According to r2SCAN, Zr-vacancy-assisted migration of Zr-site Nb in monoclinic O2Zr (path: the lowest for long-range travel along one line, charge -3) (remark: a rival form or path lies close; not checked against measurements) has a lowest principal component of the activation elastic dipole tensor, transition state minus the orientation average of the ground state (positive if the crystal expands) of -8.1 eV, an intermediate principal value of the saddle-point elastic dipole tensor relative to the orientation-averaged ground state (positive = expansive) of 7.6 eV and a max. principal value of the migration dipole tensor, transition state minus orientational average of the ground state (> 0 for expansion) of 12.2 eV.

At the LAK on r2SCAN geometries level, an O atom (bonded to 2 In and 1 Ga; 3.78 Å from the defect) at interstitial H (charge -1; as H on metal; nearest metals In at 1.8 Å, Ga at 2.2 Å, Zn at 2.3 Å, In at 3.1 Å and In at 3.3 Å) in amorphous In-Ga-Zn oxide (In:Ga:Zn = 3:1:2) (remark: such values missed their lab check; a learned potential made the glass; usually not the lowest form at this charge) shows a NQCC C_Q for ¹⁷O of 4.31 MHz.

At the r2SCAN-D4//ωB97X-D3(BJ) level, the gas-phase ion-pair formation e⁻ + Hdmae → (CH3)2NCH2CH2⁺ (rearranged) + OH⁻ + e⁻ (parent molecule: 2-dimethylaminoethanol) (remark: not checked against measurements) shows a thermochemical threshold at 0 K of 6.98 eV.

According to PBEsol on HSE06 geometries, the P(N)–H(i) pair in wurtzite GaN (space group P6_3mc) (charge 0, spin 1/2, about Cs symmetry, nucleus: Ga with 3 N at 1.93 Å and 1 P at 2.22 Å, 2.51 Å from the atom with the most spin, mean of 2 alike) (remark: this charge is never the stable one; the isotropic part lacks core polarization) has an isotropic hf interaction constant a of ⁶⁹Ga of 104 MHz and a Ga-69 dipolar hyperfine constant A_dip (A∥ = A_iso + 2A_dip) of 7.01 MHz.

At the HISS level, interstitial O near the interface of amorphous Al2O3 on amorphous InGaZn4O7 (0.6 Å into the amorphous InGaZn4O7 from interface 2, bonded to 1 In + 1 O + 1 Zn at charge 0, bonded to 1 Al + 2 In + 1 Zn at charge -2) (remark: one site in one model; a metastable level in HSE06; the glass itself may hold the carrier; not converged with the cell's size; the same calculation in HSE06 missed its lab check) shows a 0/-1 CTL referenced to the VBM of amorphous InGaZn4O7 of 2.48 eV.

At the transition-state theory on rev-vdW-DF2//r2SCAN+rVV10 level, HfI4 adsorbed on a full inhibitor layer of trimethoxy(propyl)silane (bound by Si(nPr)(OMe)3 → SiC5H13O2* + CH2O* + ½ H2; 2.0 per nm²), less one molecule per cell, on bare W(110) (1.48 nm² cell, gas at 10 Pa) (remark: not checked against measurements; its electronic state is in doubt; the reference layer relaxed to a lower form; with estimated vibrations) shows a log10(θ) at adsorption-desorption equilibrium for the intact molecule, 250 °C, reactions ignored of 0.0.

At the r2SCAN+rVV10 + transition-state theory with a kT/h prefactor level, regular In–O bond near the interface between amorphous InGaZn4O7 and amorphous HfO2 on top of it (0.7 Å into the amorphous InGaZn4O7 from interface 2, total charge 0, reaction: In-O + H2 → In-H + H-O) (remark: one path at one site in one model; not checked against measurements) shows a log10 of the ZPE-corrected forward rate constant in s⁻¹ at 125 °C of -5.1, a log10 of the ZPE-corrected forward rate constant in s⁻¹ at 400 °C of 2.5, a decadic logarithm of the ZPVE-corrected rate constant of the reverse reaction in s⁻¹ at 125 °C of -1.7 and a decadic logarithm of the ZPVE-corrected rate constant of the reverse reaction in s⁻¹ at 400 °C of 4.5.

At the PBEsol at r2SCAN's lattice level, the Au(Si)–O(i) pair in c-Si (charge +1, Cs symmetry) shows an average distance between the defect O and its 2 neighbouring Si atoms in a supercell of 64 lattice sites sampled at a single k-point of 1.643 Å.